Crystal & Space group & Functional & Remark & Result \\
\hline
CsMnP & P4/nmm, no. 129 & r²SCAN+rVV10 & or more & m$_h$* along the heaviest direction 50 m_0 \\
BiScO$_2$Br$_2$ & Pmma, no. 51 & r²SCAN+rVV10 & - & m$_h$* along the heaviest direction 37.13 m_0; energy separation between the highest and second-highest valence bands at the VBM k-point 0.10 eV; minimum energy separation to the next conduction band for states near the CBM 0.04 eV; smallest separation ΔE$_{min}$ to the next band for near-edge hole states 0.00 eV; heavier-carrier mean m* 1.06 m_0; average effective mass m* of the heavier charge carrier relative to that of the lighter one 1.37 \\
Ra$_2$BiNbO$_6$ & R$\bar{3}$, no. 148 & r²SCAN & - & m$_h$* along the heaviest direction 0.40 m_0; energy separation between the highest and second-highest valence bands at the VBM k-point 1.74 eV; minimum energy separation to the next conduction band for states near the CBM 0.10 eV; smallest separation ΔE$_{min}$ to the next band for near-edge hole states 1.55 eV \\
KLaCd$_2$O$_4$ & P$\bar{3}$m1, no. 164 & r²SCAN & - & m$_h$* along the heaviest direction 16.82 m_0; energy separation between the highest and second-highest valence bands at the VBM k-point 0.00 eV; minimum energy separation to the next conduction band for states near the CBM 0.85 eV; smallest separation ΔE$_{min}$ to the next band for near-edge hole states 0.00 eV \\